First-principles data

## HfZrNO [No. 160]
LAK results
average DOS within approximately ±0.2 eV of the Fermi level: 0.349 states/eV per atom
average Fermi velocity: 7.179 10⁵ m/s

## PtAgCu4 [Pm], +0.5% biaxial strain in the (001) plane
PBEsol results
maximum distance from Pt to its first-shell neighbors: 2.841 angstrom
strain perpendicular to the (001) plane: -0.388 %

## ordered Sn0.5Ge0.25Si0.25 [No. 160]
TPSS results
average DOS within approximately ±0.2 eV of the Fermi level: 0.176 states/eV per atom
average Fermi velocity: 4.744 10⁵ m/s

## Ag5CuSn2 [No. 25], +3% biaxial strain parallel to (001)
PBEsol results
unit-cell parameter a: 4.853 angstrom
lattice parameter b: 5.997 angstrom
c-axis lattice parameter: 4.941 angstrom
mass per unit volume: 9.704 g/cc
nearest-neighbor distance averaged over all atoms: 2.849 angstrom
smallest first-neighbour distance of silver: 2.836 angstrom

## Li2NbBiO6 [No. 146], +2.4% biaxial strain parallel to (0001)
PBE results
strain perpendicular to the (0001) plane: -0.593 %

## Co2IrAl [No. 71]
PET-OMat-S (machine-learned potential) results
Hill-averaged shear modulus GH: 83.18 GPa
Hill-averaged Young's modulus: 217.8 GPa
Hill-averaged Poisson ratio: 0.309
polycrystalline longitudinal sound velocity: 5.201 km s⁻¹
transverse acoustic velocity vT in polycrystalline form: 2.734 km s⁻¹
ΘD (elastic): 391.4 K

## ordered LiTa0.5Nb0.5O3 [No. 5], under uniaxial strain of +1.5% in the [010] direction
PBE results
unit-cell parameter a: 5.074 angstrom
lattice parameter b: 9.869 angstrom
c-axis lattice parameter: 5.144 angstrom
mass per unit volume: 5.018 g/cc
nearest-neighbor distance averaged over all atoms: 1.981 angstrom
smallest first-neighbour distance of lithium: 2.048 angstrom

## Ba6AgIn [No. 187]
r2SCAN+SOC results
average DOS within approximately ±0.2 eV of the Fermi level: 1.317 states/eV per atom